Computed values

compound; symmetry; method; remark; E_f [eV per atom]; measured
In2Al2PSb3; Cm, monoclinic; DFT (r2SCAN); -; -0.29; -
calcium orthovanadate; C2/m, monoclinic; hybrid DFT (HSE06); -; -2.95; Ca3V2O8 (R3c): formation enthalpy -3782.5 kJ/mol (298 K)
Cd2Zn2Se3Te; C2, monoclinic; DFT (LDA); doubtful: it includes the strain energy of another functional's geometry; -0.53; -
Rb2ZrCl4Br2; I4/m, tetragonal; DFT (r2SCAN); -; -2.18; -
Co3SiGe2; P-3m1, trigonal; RPA@PBEsol; doubtful: it includes the strain energy of another functional's geometry; -0.03; -
AgGaO2; Pna21; hybrid DFT (HSE06); -; -1.24; -
Mg2Pd5PtB; I4mm; LAK; doubtful: it includes the strain energy of another functional's geometry; -0.54; -
TlMnVCl6; P312, trigonal; SevenNet-0 (machine-learned potential); -; -1.24; -